Simulation summary

optB88-vdW//rev-vdW-DF2 gives Al(CH3)Cl2 on Mo(321) (remark: the same calculation in rev-vdW-DF2 missed its lab check on binding energies; some starts fell apart, so it may be short-lived) a harmonic Gibbs free energy of adsorption at 10 Pa and 200 °C of -1.67 eV, a harmonic Gibbs free energy of adsorption at 10 Pa and 300 °C of -1.40 eV and a harmonic Gibbs free energy of adsorption at 10 Pa and 400 °C of -1.12 eV.
rev-vdW-DF2 gives a 1,3-cyclohexadiene molecule adsorbed on the (10-15) surface of ruthenium (chd: 1,3-cyclohexadiene) (remark: this method missed its lab check on binding energies) a harmonic Gibbs free energy of adsorption at 10 Pa and 200 °C of -1.73 eV, a harmonic Gibbs free energy of adsorption at 10 Pa and 300 °C of -1.45 eV and a harmonic Gibbs free energy of adsorption at 10 Pa and 400 °C of -1.18 eV.
RPBE//rev-vdW-DF2 predicts that MoF5 adsorbed on Mo/Si-terminated tetragonal MoSi2(110) (remark: the same calculation in rev-vdW-DF2 missed its lab check on binding energies) has a harmonic Gibbs free energy of adsorption at 10 Pa and 200 °C of -0.65 eV, a harmonic Gibbs free energy of adsorption at 10 Pa and 300 °C of -0.35 eV and a harmonic Gibbs free energy of adsorption at 10 Pa and 400 °C of -0.06 eV.
RPBE//rev-vdW-DF2 gives cod adsorbed on Ir(211) (cod: 1,5-cyclooctadiene) (remark: the same calculation in rev-vdW-DF2 missed its lab check on binding energies) a harmonic Gibbs free energy of adsorption at 10 Pa and 200 °C of -0.06 eV, a harmonic Gibbs free energy of adsorption at 10 Pa and 300 °C of 0.24 eV and a harmonic Gibbs free energy of adsorption at 10 Pa and 400 °C of 0.53 eV.